First-principles data

hafnium titanium molybdenum nitride HfTiMo2N2 (Pm), neutral interstitial Hf, supercell of 24 atoms; r2SCAN; largest shift of a host atom 0.786 Å